Computed values

the reaction Mo(NH2)I2* → MoI2* + NH2* on Mo/N-terminated β-Mo2N(001) by optB88-vdW//rev-vdW-DF2 (remark: this method puts whole depositions too far uphill; the program warned about an electronic state) → ΔE_r (each adsorbed species calculated separately) 0.38 eV
gas-phase reaction AlMe2(CH2SiMe3) → AlMe2 + CH2SiMe3 by ωB97M-V//PBE0-D3(BJ) (remark: not checked against measurements) → bond-breaking enthalpy at 298 K 364.1 kJ/mol, ΔG_rxn at 298 K and 1 bar 308 kJ/mol, ΔG_rxn at 500 K and 1 bar 268 kJ/mol, ΔG_rxn at 700 K and 1 bar 229 kJ/mol
methylated amorphous SiO2 with 2.8 Si-CH3/nm² and 1.4 OH/nm² (model of SiOCH), RuO4 adsorbed on a full inhibitor layer of butyl(dimethylamino)dimethylsilane (bound by SiMe2(nBu)(NMe2) + H* → SiC6H15* + C2H7N; 0.7 per nm²), 1.45 nm² surface unit cell, gas-phase pressure of 10 Pa by transition-state theory on r2SCAN+rVV10 (remark: not checked against measurements; one patch of a glass that a learned potential made; the slab may have a lower form; with estimated vibrations) → log10 of the fractional coverage of physisorbed or chemisorbed intact molecules in equilibrium with the gas at 250 °C, not counting reactions -7.3
the gas-phase dissociative electron attachment e⁻ + GaMe(SH) → Ga(SH)⁻ + CH3 by PBE0-D3(BJ)//ωB97X-D3(BJ) (remark: not checked against measurements) → thermodynamic threshold energy at 0 K 0.85 eV
gaseous Ir(acac)(cod)⁻, doublet, anion of: (acetylacetonato)(1,5-cyclooctadiene)iridium by ωB97X-D3(BJ) → Hirshfeld charge of the iridium atom 0.29 e, stockholder (Hirshfeld) charge of the coordinated acetylacetonate -0.86 e, Hirshfeld charge on the 1,5-cyclooctadiene ligand -0.43 e, net Hirshfeld spin population at the Ir site 0.00, Hirshfeld spin population on the acetylacetonato ligand 0.98, Hirshfeld spin population on the 1,5-cyclooctadiene ligand 0.02
monoclinic HfO2, P-for-O substitution (P_{O}), net charge +1, at the O lattice position having 3 Hf atoms 2.04 to 2.14 Å away by r2SCAN (remark: such values missed their lab check) → O 1s initial-state CLS (binding-energy scale, perfect-crystal reference) of one atom at a distance of 2.1 Å from the defect centre 1.75 eV, initial-state O 1s ΔBE referenced to the defect-free host (1 atom, distance to defect center 2.7 Å, algebraic minimum over 2 nonequivalent sites at that distance) 0.02 eV, initial-state chemical shift of the oxygen 1s binding energy, referenced to the perfect lattice, for the atom with the higher value of 2 distinct kinds lying 2.7 Å from the centre of the defect 0.47 eV, O 1s initial-state CLS (binding-energy scale, perfect-crystal reference) of one atom at a distance of 2.8 Å from the defect centre 0.36 eV, initial-state O 1s core-level binding energy shift relative to the pristine crystal, averaged over 2 atoms at 2.9 Å from the defect center (lower value of 2 inequivalent site types at that distance) 0.28 eV, initial-state chemical shift of the oxygen 1s binding energy, referenced to the perfect lattice, for the atom with the higher value of 2 distinct kinds lying 2.9 Å from the centre of the defect 0.34 eV
one F atom on free-standing monolayer h-BN with a single B vacancy, at the transition state for passing through by rev-vdW-DF2 on r2SCAN+rVV10 geometries → size of the largest atomic moment that opposes the main one (in its PAW sphere) 0.58 μB, size of the largest atomic moment (in its PAW sphere) 0.58 μB
K3Hg11 [Immm, orthorhombic], r2SCAN-relaxed structure, a < b < c by r2SCAN + SOC + Boltzmann transport with a constant mean free path (remark: not checked against measurements) → transverse orbital magnetoresistance ratio averaged over three axes for field times mean free path of 100 T nm 6.3 %, transverse orbital magnetoresistance ratio averaged over three axes for field times mean free path of 1000 T nm 130 %, longitudinal orbital MR ratio [ρ(B) − ρ(0)]/ρ(0) at Bℓ = 100 T nm, three-axis mean 3.3 %, longitudinal orbital MR ratio [ρ(B) − ρ(0)]/ρ(0) at Bℓ = 1000 T nm, three-axis mean 41 %